Calculated properties

According to hybrid DFT (HSE06), Mg7CdV8O16 (space group P-1) has a largest atomic magnetic moment of 2.20 μ_B, a saturation magnetisation μ_0M_s of 0.00 T and an energy by which FM order is favored over the best competing order of -236 meV per magnetic atom.